Calculated properties

Crystal & Symmetry & Theory & Result \\
\hline
half-Heusler TiCoSb & F-43m & r²SCAN & high-frequency relative permittivity 18.4; ε$_{ionic}$ 11.0; index of refraction 4.29; birefringence δ 0.000; electronic zero-frequency reflectivity R(0) 0.387; electronic contribution to the polarizability 10.2 Å³ per formula unit \\
LiGa(SeO3)2 & I-42d & HSE & high-frequency relative permittivity 3.01; index of refraction 1.74; birefringence δ 0.061; electronic zero-frequency reflectivity R(0) 0.072; electronic contribution to the polarizability 13.2 Å³ per formula unit \\